Calculated properties

formula & symmetry & system & functional & remark & highest zone-center phonon [cm-1] \\
\hline
orthorhombic Hf$_{2}$ZrVN$_{4}$ & Pmmm & - & DFT (PBEsol) & without LO-TO splitting & 588 \\
tetrataenite (NiFe) & - & sheared by +2.4% between the [001] and [100] axes & MACE-MPA-0 (machine-learned potential) & without LO-TO splitting & 253 \\